{"formula": "orthorhombic Y2Ir", "sg": "#62", "xc": "r²SCAN", "atomic volume [Å³ per atom]": 24.5}
{"formula": "triclinic FeMoO4 (010)", "sg": "#2", "xc": "r2SCAN+rVV10", "semi-local DFT electron affinity (EA) [eV]": 4.00, "semilocal ionisation potential IP = E_vac − E_V [eV]": 4.17}
{"formula": "monoclinic InGa2Te3", "sg": "#12", "xc": "r²SCAN", "electronic dielectric permittivity ε_el (r2SCAN meta-GGA)": 8.73}
{"formula": "rhombohedral Ca3SnTe4", "sg": "#166", "xc": "HSE06", "calculated VBM–CBM gap [eV]": 1.87}